DFT results

bilayer of WSSe (Se-W-S from the bottom) on MoSSe (S-Mo-Se from the bottom) sliding from AbA BcB to AbA CaC stacking, stacking notation starts at the bottom, capitals mark anions, common in-plane lattice imposed on the layers by r2SCAN+rVV10 (remark: not checked against measurements) => 2D ferroelectric polarization (half the magnitude of the out-of-plane dipole change per area on switching) 0.316 pC/m, E$_b$ per unit area between layers stacked AbA CaC 21.21 meV Å⁻², energy barrier for sliding out of AbA CaC stacking 13.35 meV per unit cell, sliding energy barrier per unit area from AbA CaC stacking 1.472 meV Å⁻², sliding barrier (out of AbA BcB stacking) 12.52 meV per unit cell, peak interlayer shear stress on sliding from AbA CaC stacking 394 MPa